First-principles data

Calculations on Y_Hf–Liᵢ in monoclinic HfO₂ (charge +1, spin 1/2, about C1 symmetry, nucleus: O with 2 Hf at 2.01 to 2.09 Å and 1 Y at 2.16 Å, 2.9 Å from the atom with the most spin) with HSE06 hybrid DFT (remark: a lower, rearranged state exists) yield an atomic p spin population ρ_p (PAW sphere) of 0.021 electrons.

Calculations on Ge_Al–Si_Al in alpha-Al₂O₃ (R3̄c, No. 167) (charge -1, spin 1/2, about C3 symmetry, nucleus: O with 4 Al at 1.87 to 1.99 Å, 2.81 Å from the atom with the most spin, mean of 3 alike) with HSE06 hybrid DFT (remark: this charge is never the stable one) yield an atomic p spin population ρ_p (PAW sphere) of 0.025 electrons.

With HSE06 hybrid DFT, we obtain for Si_B–Hᵢ in h-BN (P6₃/mmc, No. 194) (at the measured lattice, charge +1, spin 1/2, about Cs symmetry, nucleus: N with 3 B at 1.45 to 1.46 Å, 2.84 Å from the atom with the most spin) (remark: this charge is never the stable one) an atomic p spin population ρ_p (PAW sphere) of 0.062 electrons.

Calculations on C_O–Cl_O in baddeleyite (ZrO₂) (charge 0, spin 1/2, on the O site with 4 Zr at a mean 2.21 Å and the O site with 3 Zr at a mean 2.09 Å, about C1 symmetry, nucleus: O with 4 Zr at 2.14 to 2.36 Å, 2.76 Å from the atom with the most spin) with HSE06 hybrid DFT (remark: this charge is never the stable one) yield an atomic p spin population ρ_p (PAW sphere) of 0.011 electrons.

With HSE06 hybrid DFT, we obtain for Fe_Ga–In_Ga in β-Ga₂O₃ (charge 0, spin 5/2, on the Ga site with 6 O at a mean 2.00 Å and the Ga site with 6 O at a mean 2.00 Å, about C1 symmetry, nucleus: O with 2 Ga at 1.84 Å and 1 Fe at 1.97 Å, 1.97 Å from the atom with the most spin) an atomic p spin population ρ_p (PAW sphere) of 0.079 electrons.

With HSE06 hybrid DFT, we obtain for Ca on Al's site next to Li on Al's site in wurtzite AlN (P63mc) (charge -2, spin 1/2, about Cs symmetry, nucleus: N with 4 Al at 1.86 to 1.92 Å, 2.81 Å from the atom with the most spin, mean of 2 alike) an atomic p spin population ρ_p (PAW sphere) of 0.023 electrons.